compound & space group & system & functional & remark & result \\
\hline
Nb$_{14}$WMn & P4/mmm, tetragonal & - & DFT (r2SCAN) & - & electronic density of states near the Fermi level (within about 0.4 eV) 1.169 states/eV per atom \\
Sc$_{2}$ZrGaN & P4/mmm, tetragonal & - & DFT (PBEsol) & - & electronic density of states near the Fermi level (within about 0.4 eV) 0.494 states/eV per atom \\
β1-Ni$_{3}$Si & - & point defect Re$_{\mathrm{Si}}$, on 1 of 8 sublattice sites & optB88-vdW & - & electronic density of states near the Fermi level (within about 0.4 eV) 0.647 states/eV per atom \\
YZr$_{3}$N$_{4}$ & Cmmm, orthorhombic & neutral point defect V$_{\mathrm{Zr}}$ (site 1 of 2), supercell size: 32 atoms & DFT-LDA & - & electronic density of states near the Fermi level (within about 0.4 eV) 0.232 states/eV per atom \\
AlB2-type ZrB$_{2}$ & - & point defect Sb$_{\mathrm{Zr}}$, on 1 of 8 sublattice sites & DFT (PBEsol) & - & electronic density of states near the Fermi level (within about 0.4 eV) 0.162 states/eV per atom \\
Y2NiZn & Fm-3m & Cu substituting for Ni, 25% Cu & DFT-LDA & - & electronic density of states near the Fermi level (within about 0.4 eV) 0.810 states/eV per atom \\
MgTi$_{2}$Ir$_{2}$Co$_{2}$Al & P$\bar{4}$m2, tetragonal & - & DFT (r2SCAN) & - & electronic density of states near the Fermi level (within about 0.4 eV) 0.312 states/eV per atom; spin polarisation in the vicinity of the Fermi level 63.23 %; max. atomic spin moment m$_{s}$ 1.116 μB \\
MgLa$_{2}$ & I4/mmm, tetragonal & - & DFT (r2SCAN) & - & electronic density of states near the Fermi level (within about 0.4 eV) 1.161 states/eV per atom \\
TaW$_{3}$S$_{2}$Se$_{6}$ & P$\bar{6}$m2, hexagonal & neutral point defect Se$_{\mathrm{S}}$, supercell size: 48 atoms & DFT (r2SCAN) & - & electronic density of states near the Fermi level (within about 0.4 eV) 0.173 states/eV per atom \\
La$_{6}$CO$_{5}$ & C2/m, monoclinic & neutral point defect V$_{\mathrm{La}}$ (site 1 of 2), supercell size: 36 atoms & DFT (PBEsol) & - & electronic density of states near the Fermi level (within about 0.4 eV) 0.340 states/eV per atom \\
Zr$_{4}$Ru$_{7}$Si$_{6}$ & Im$\bar{3}$m, cubic & point defect Hf$_{\mathrm{Zr}}$, on 1 of 8 sublattice sites & DFT (PBEsol) & - & electronic density of states near the Fermi level (within about 0.4 eV) 0.660 states/eV per atom \\
WRuIr$_{2}$O$_{8}$ & Cmm2, orthorhombic & neutral point defect H$_{\mathrm{i}}$, supercell size: 24 atoms & DFT (r2SCAN) & - & electronic density of states near the Fermi level (within about 0.4 eV) 0.404 states/eV per atom \\
Ta$_{2}$Nb$_{4}$C$_{3}$ & Cm, monoclinic & - & hybrid DFT (HSE06) & - & electronic density of states near the Fermi level (within about 0.4 eV) 0.235 states/eV per atom \\
Y$_{2}$Rh$_{3}$Au & R$\bar{3}$m, rhombohedral & point defect Cd$_{\mathrm{Au}}$, on 1 of 4 sublattice sites & hybrid DFT (HSE06) & - & electronic density of states near the Fermi level (within about 0.4 eV) 0.595 states/eV per atom \\
Ta$_{2}$AlC MAX phase & P6$_{3}$/mmc, hexagonal & - & optB88-vdW & - & electronic density of states near the Fermi level (within about 0.4 eV) 0.318 states/eV per atom \\
hexagonal WN & P$\bar{6}$m2, hexagonal & point defect Ni$_{\mathrm{W}}$, on 1 of 18 sublattice sites & hybrid DFT (HSE06) & - & electronic density of states near the Fermi level (within about 0.4 eV) 0.330 states/eV per atom \\
Ti$_{4}$Co$_{7}$Ge$_{6}$ & Im$\bar{3}$m, cubic & point defect Mn$_{\mathrm{Ti}}$, on 1 of 8 sublattice sites & DFT (PBEsol) & - & electronic density of states near the Fermi level (within about 0.4 eV) 0.664 states/eV per atom; spin polarisation in the vicinity of the Fermi level 4.01 %; net spin magnetic moment per cell 4.368 μB; max. atomic spin moment m$_{s}$ 3.473 μB \\
Ba3AlSn2O9 & P-3m1 & neutral Sn vacancy, 30-atom cell & DFT (r2SCAN) & - & electronic density of states near the Fermi level (within about 0.4 eV) 0.821 states/eV per atom \\
Ba2Rh3PdSb4 & P-4m2 & - & DFT (PBEsol) & - & electronic density of states near the Fermi level (within about 0.4 eV) 0.637 states/eV per atom \\
Ca$_{2}$Zn$_{3}$Ga$_{4}$Sn & P$\bar{4}$m2, tetragonal & neutral point defect V$_{\mathrm{Zn}}$ (8-fold site), supercell size: 30 atoms & DFT (PBEsol) & - & electronic density of states near the Fermi level (within about 0.4 eV) 0.278 states/eV per atom \\
Ir4Pd5 & I4/mmm & - & r2SCAN-L & - & electronic density of states near the Fermi level (within about 0.4 eV) 1.424 states/eV per atom \\
PSiTe2Y4 & P2/m, #10 & neutral C_i, 32-atom cell & hybrid DFT (HSE06) & - & electronic density of states near the Fermi level (within about 0.4 eV) 0.251 states/eV per atom \\
CoCrFeO$_{4}$ & Imma, orthorhombic & neutral point defect V$_{\mathrm{Cr}}$, supercell size: 28 atoms & DFT (PBEsol) & not the ground state & electronic density of states near the Fermi level (within about 0.4 eV) 0.615 states/eV per atom; spin polarisation in the vicinity of the Fermi level -17.94 %; net spin magnetic moment per cell 26.06 μB; max. atomic spin moment m$_{s}$ 3.321 μB \\
Cu3Sn & P63/mmc & - & DFT-LDA & - & electronic density of states near the Fermi level (within about 0.4 eV) 0.257 states/eV per atom \\
D022 NbPd3 & I4/mmm & - & HISS & - & electronic density of states near the Fermi level (within about 0.4 eV) 0.333 states/eV per atom \\
TiPtCuAl & F$\bar{4}$3m, cubic & neutral point defect Ti$_{\mathrm{Pt}}$, supercell size: 32 atoms & vdW-DF3-opt1 & - & electronic density of states near the Fermi level (within about 0.4 eV) 0.661 states/eV per atom \\
MgAl2 & Fddd & - & SG4 & - & electronic density of states near the Fermi level (within about 0.4 eV) 0.423 states/eV per atom \\
ordered Hf$_{0.75}$Zr$_{0.25}$C & Pm$\bar{3}$m, cubic & neutral point defect V$_{\mathrm{Hf}}$, supercell size: 32 atoms & DFT-LDA & doubtful: the cell's symmetry or starting geometry may have kept it from a lower structure & electronic density of states near the Fermi level (within about 0.4 eV) 0.260 states/eV per atom \\
CoAgAl$_{2}$ & I$\bar{4}$m2, tetragonal & point defect Cu$_{\mathrm{Co}}$, on 1 of 9 sublattice sites & SOGGA & - & electronic density of states near the Fermi level (within about 0.4 eV) 0.402 states/eV per atom \\
B11 TiAu & - & point defect Mg$_{\mathrm{Ti}}$, on 1 of 16 sublattice sites & r2SCAN+SOC & - & electronic density of states near the Fermi level (within about 0.4 eV) 0.632 states/eV per atom \\
WSi$_{4}$C$_{5}$ & R3m, rhombohedral & point defect Sn$_{\mathrm{Si}}$ (site 4 of 4), on 1 of 16 sublattice sites & DFT (PBEsol) & doubtful: the cells may differ in a second way, such as a distortion that only some of them made, so their differences needn't come from the stated change & electronic density of states near the Fermi level (within about 0.4 eV) 0.235 states/eV per atom \\
VMoMnFeAl & R3m, rhombohedral & neutral vanadium-on-Al antisite defect, supercell size: 35 atoms & DFT-LDA & - & electronic density of states near the Fermi level (within about 0.4 eV) 0.758 states/eV per atom \\